With LAK on r2SCAN geometries, we obtain for a Ga atom (bonded to 4 O; 2.77 Å from the defect) at interstitial H (charge +1; as a hydroxyl; nearest metals Ga at 2.4 Å, In at 2.7 Å, Ga at 2.8 Å, Zn at 2.9 Å and In at 3.5 Å) in low-density a-InGaZnO4 (ρ = 5.53 g/cm³) (remark: such values missed their lab check; a learned potential made the glass) a C_Q(⁷¹Ga) of 13.5 MHz.